DFT results

the Co2Mn3As5(10-16) surface in #194 was studied in r2SCAN, where its electron work function equals 4.53 eV.